compound	symmetry	functional	enthalpy of formation [eV/atom]
Li2HfN2	P-3m1	r2SCAN meta-GGA	-1.36